Computed values

Within r2SCAN+rVV10, the band of the O-H stretch of hydrogen-bonded OH bonded to In and Zn (mixed with the O-H stretch of hydrogen-bonded OH bonded to two Zn; one mode per cell) at the reacting site before the step O-H* + O-SiH2(NEt2)* → (O)2SiH2* + HNEt2 (earlier: SiH2(NEt2)2 binds at O-H and loses NEt2 as HNEt2) on amorphous InGaZnO4 surface with 6.9 OH groups per nm² (1.2 nm² cell) (remark: such values missed their lab check in r2SCAN+rVV10; one small patch, and a learned potential made the glass) is found to have a harmonic frequency of 3650 cm⁻¹ and a harmonic frequency with H replaced by D of 2657 cm⁻¹.
The band of the rock of GeH2 bonded to Ge (mixed with the rock of GeH2 bonded to two Ge; one mode per cell) at the reacting site after the step Ge2H6(g) → Ge2H5* + H* (at neighbouring atoms of two dimers in one row (bare Si and bare Ge)) on clean Si(001)-2×1 (2.4 nm² cell) was studied in DFT (PBEsol) (remark: the product may have lower forms), where its harmonic frequency equals 399 cm⁻¹.